DFT results

Compound	System	Theory	Remark	Relative energy of the transition state (zero: separated neutral dangling bond and NH3 gas molecule) [eV]
Ga dangling bond backed by two As atoms and one O atom near the Al2O3 interface with the cation-terminated (001) face of In0.5Ga0.5As	0.5 Å into the In0.5Ga0.5As from interface 1, the upper cation-terminated (001) face of In0.5Ga0.5As against Al2O3, total charge 0, reaction: among the atoms of Ga• + NH3, a step that breaks N-H and forms Ga-H and Al-O	DFT-r2SCAN	one path at one site in one model; a more direct path may be much lower; not checked against measurements	1.09